bare a-InGaZnO4 surface, surface Zn atom (bonded to 3 O, and to C of the adsorbate; 1.6 Å below the adsorbate-free surface's top heavy atom) beside intact adsorbed GaMe3, surface coverage 0.86 nm⁻²
functional: r²SCAN ΔSCF on r²SCAN+rVV10 geometries
remark: its lab check passed, but had no case like this; one small patch, and a learned potential made the glass; its calibration, in a metal, may not carry over; at best metastable, as a reacted form is lower
Zn 2p3/2 BE (vs. E_vac of the adsorbate-free surface, one-point calibration to experiment): 1027.46 eV

gaseous bis(acetylacetonato)zinc (Zn(acac)2), Zn atom (bonded to 4 O), free molecule
functional: PBEsol ΔSCF on r²SCAN+rVV10 geometries
remark: its lab check passed, but lacked some of these elements; its calibration, in a metal, may not carry over
vacuum-referenced Zn 2p3/2 core-level binding energy calibrated against one experimental peak: 1027.05 eV